Calculated properties

| formula | symmetry | case | theory | result |
|---|---|---|---|---|
| GeSeSnTe (110) | P4mm | 8.9 Å thick film | PBEsol | ionization potential 4.47 eV |
| GeHf₂Si₃ | C2 | - | PBEsol | lattice parameter a 5.058 Å; unit-cell parameter b 8.610 Å; c-axis lattice parameter 5.125 Å; D_calc 8.790 g/cm^3; ⟨dNN⟩ 2.643 Å; ∠(a, c) of the conventional cell 119.5 deg |